When adsorbed Cl* on the (110) facet of nickel monoaluminide [Pm-3m, cubic] (unreconstructed, with the step along [1-11], on the vicinal (5 4 -1) surface with terraces 10.5 Å wide, one Cl per 9.9 Å of step) is calculated with PBEsol (remark: the same calculation in r2SCAN+rVV10 missed its lab check), the E$_{terrace}$ − E$_{step}$ (total energies at the most stable site of each kind, positive if the step is preferred) is 0.63 eV, the step energy change Δβ per unit length (Cl moved from terrace to step) is -64 meV/Å, the log10 of the step-to-terrace site occupancy ratio (most stable site of each, dilute Boltzmann estimate at 25 °C) is 10.7, the log10 of the step-to-terrace site occupancy ratio (most stable site of each, dilute Boltzmann estimate at 200 °C) is 6.7 and the log10 of the step-to-terrace site occupancy ratio (most stable site of each, dilute Boltzmann estimate at 400 °C) is 4.7.

We ran PBEsol on the Pt solute atom at the (110) surface of molybdenum [Im-3m, cubic] (unreconstructed, with the step along [1-11], on the vicinal (5 4 -1) surface with terraces 11.5 Å wide, one Pt per 8.1 Å of step) (remark: the same calculation in r2SCAN+rVV10 missed its lab check) and found that its E$_{terrace}$ − E$_{step}$ (total energies at the most stable site of each kind, positive if the step is preferred) is 0.21 eV, its step energy change Δβ per unit length (Pt moved from terrace to step) is -26 meV/Å, its log10 of the step-to-terrace site occupancy ratio (most stable site of each, dilute Boltzmann estimate at 25 °C) is 3.5, its log10 of the step-to-terrace site occupancy ratio (most stable site of each, dilute Boltzmann estimate at 200 °C) is 2.2 and its log10 of the step-to-terrace site occupancy ratio (most stable site of each, dilute Boltzmann estimate at 400 °C) is 1.6.

When the Pd solute atom at the (111) surface of copper [Fm-3m, cubic] (unreconstructed, with the B step (close-packed, with a triangular microfacet), on the vicinal (332) surface with terraces 11.7 Å wide, one Pd per 7.6 Å of step) is calculated with RPBE on rescaled PBEsol geometries (remark: the same calculation in r2SCAN+rVV10 missed its lab check; the binding is too near zero to tell its sign), the E$_{terrace}$ − E$_{step}$ (total energies at the most stable site of each kind, positive if the step is preferred) is -0.02 eV, the step energy change Δβ per unit length (Pd moved from terrace to step) is 3 meV/Å, the log10 of the step-to-terrace site occupancy ratio (most stable site of each, dilute Boltzmann estimate at 25 °C) is -0.4, the log10 of the step-to-terrace site occupancy ratio (most stable site of each, dilute Boltzmann estimate at 200 °C) is -0.3 and the log10 of the step-to-terrace site occupancy ratio (most stable site of each, dilute Boltzmann estimate at 400 °C) is -0.2.